{"formula": "cubic As3B4P", "sg": "P-43m", "xc": "r2SCANh", "remark": "doubtful: it includes the strain energy of another functional's geometry", "excess enthalpy over a mechanical mixture of F-43m BP and F-43m BAs [meV atom⁻¹]": 11.21}